DFT results

AuCuIn2Te4 in I-4 by vdW-DF3-opt2 -> E_f -0.17 eV/atom
NiCuAl(001) surface in Cmcm, 9.5 Å slab by r²SCAN -> mean nearest-neighbor separation 2.444 angstrom, distance between the top and bottom atomic planes of the slab 7.737 angstrom, closest atom–atom distance 2.405 angstrom
Y3ScO6 in R-3, vanadium substitutional on Sc (site 1 of 2), on 1 of 4 sublattice sites by r²SCAN+rVV10 -> total spin magnetic moment of the cell 2 μB, largest atomic spin magnetic moment 1.607 μB
bixbyite In2O3 in Ia-3, Rh(In) (site 1 of 2), on 1 of 16 sublattice sites by evGW0@r²SCAN -> theoretical largest eigenvalue gap in the neighborhood of the Fermi level 1.270 eV, theoretical occupied-unoccupied gap 0.963 eV [experimental value: undoped In2O3 (cubic, Ia-3): band gap 2.6 eV (indirect, forbidden)]
Y2CrAgC in P4/mmm, Zr(Y), on 1 of 12 sublattice sites by r²SCAN+rVV10 -> substitution energy 0.34 eV
SrMg2InGe(100) surface in I4mm, 4.5 Å slab by MVS -> average DOS within approximately ±0.2 eV of the Fermi level 0.411 states/eV per atom
LaRh3Ga2 in P6/mmm, Hg(Ga), 16.7% Hg doping by r²SCAN+SOC -> average DOS within approximately ±0.4 eV of the Fermi level 0.505 states/eV per atom
Ti3Pd4 in R-3, Co(Pd) (8-fold site), on 1 of 16 sublattice sites by r²SCAN+rVV10 -> average DOS within approximately ±0.4 eV of the Fermi level 0.948 states/eV per atom
HgP2 in P-3m1, neutral P vacancy, 27-atom cell by rVV10 -> average DOS within approximately ±0.4 eV of the Fermi level 0.216 states/eV per atom
SnSi6C2Ge5 in R3m, Ga(Si) (site 5 of 6), on 1 of 18 sublattice sites by GGA-PBEsol -> substitution energy 0.22 eV
Pb3SnS3Se in R3m, Pb(Se)⁰, 32 atoms/cell by mTASK -> total spin magnetic moment of the cell 2 μB, largest atomic spin magnetic moment 0.423 μB
Ca2LaBiO6(11-20) surface in R-3, 6.0 Å slab by GGA-PBEsol -> γ_surf 0.96 J m-2
HfSnGe2O8 in Cmmm by HSE -> unit-cell parameter a 6.467 angstrom, unit-cell edge length b 6.582 angstrom, unit cell dimension c 6.079 angstrom
In2Sb2SeTe5 in Cm by rVV10 (remark: doubtful: the average over energy may be far from the value at the Fermi level itself, and can even change the other way) -> average DOS within approximately ±0.4 eV of the Fermi level 0.276 states/eV per atom
MnCoPtZn in F-43m, Ni(Co), on 1 of 8 sublattice sites by GGA-PBEsol -> average DOS within approximately ±0.4 eV of the Fermi level 0.625 states/eV per atom, degree of spin polarisation around E_F 28.46 %, total spin magnetic moment of the cell 34.55 μB, largest atomic spin magnetic moment 3.188 μB
Rh3Sn4 in R-3m, (10-11) surface, 7.0 Å film by GGA-PBEsol -> theoretical VBM–CBM gap 0.00 eV
PtPd3Se8 in C2/m, two-dimensional crystal, thickness of 2 layers by mBEEF -> theoretical VBM–CBM gap 0.00 eV
Ta10Ga6N in P-31m by GGA-PBEsol (remark: doubtful: the average over energy may be far from the value at the Fermi level itself, and can even change the other way) -> average DOS within approximately ±0.4 eV of the Fermi level 0.402 states/eV per atom
LaRu2GeN in Cmcm, (100) surface, 7.9 Å film by HSE -> work function 3.74 eV
SrNiSi2(11-20) surface in R3m, 5.8 Å slab by r²SCAN+rVV10 -> theoretical VBM–CBM gap 0.00 eV
Cs2RbNbOF5(100) surface in I4mm, 6.6 Å slab by GGA-PBEsol -> work function 2.01 eV
Mg2YAs2, film with its surfaces parallel to the (11-20) planes, ~11 Å thick, indexed on the ordered crystal's axes, outermost Mg replaced by In by HSE -> work function 3.57 eV
VRh4Pt4(110) surface in I4/mmm, 5.8 Å slab by HSE -> work function 5.16 eV
NiBi2F8 in C2/m, two-dimensional crystal, thickness of 2 layers by BEEF-vdW (remark: not the ground state) -> electron affinity (EA) 6.43 eV